DFT results

1. SnSi2C3 (I-4m2), -2.4% biaxial strain in the (001) plane: DFT-LDA (remark: doubtful) directional harmonic mean hole mass ⟨1/mh*⟩⁻¹ 0.478 m0
2. ordered W0.5Mo0.5Te2, two-dimensional structure: r2SCAN meta-GGA directional harmonic mean hole mass ⟨1/mh*⟩⁻¹ 0.491 m0
3. AgCuCl2 (silver copper chloride) (P3m1, No. 156), biaxially strained by +2.4% in the (0001) plane: r2SCAN meta-GGA directional harmonic mean hole mass ⟨1/mh*⟩⁻¹ 1.182 m0
4. AlGa2SbAs2 (Imm2, No. 44): PBE+D4 directional harmonic mean hole mass ⟨1/mh*⟩⁻¹ 0.088 m0
5. yttrium orthoniobate (I-4m2, No. 119): DFT (PBE) directional harmonic mean hole mass ⟨1/mh*⟩⁻¹ 2.946 m0
6. SrC2N2S2 (C2/c, No. 15), biaxially strained by -1% in the (001) plane: DFT (PBEsol) directional harmonic mean hole mass ⟨1/mh*⟩⁻¹ 1.788 m0, energy relative to the unstrained structure 0.787 meV per atom, average in-plane stress (tensile positive) -0.548 GPa
7. Li4NCl (R-3m, No. 166), (0001)-plane biaxial strain: -3%, cell clamped out of plane: WC (remark: doubtful) directional harmonic mean hole mass ⟨1/mh*⟩⁻¹ 0.992 m0
8. YAl2InN4 (yttrium aluminum indium nitride) (Cmmm, No. 65): DFT (PBEsol) (remark: doubtful) directional harmonic mean hole mass ⟨1/mh*⟩⁻¹ 0.583 m0
9. copper monobromide, two-dimensional structure, with the lattice vectors of CuI: DFT (PBEsol) directional harmonic mean hole mass ⟨1/mh*⟩⁻¹ 2.002 m0
10. ordered Ge0.25Si0.75O2 (Cmmm, No. 65), biaxially strained by -1.6% in the (001) plane: DFT (PBEsol) directional harmonic mean hole mass ⟨1/mh*⟩⁻¹ 1.184 m0, energy relative to the unstrained structure 7.237 meV per atom, average in-plane stress (tensile positive) -8.575 GPa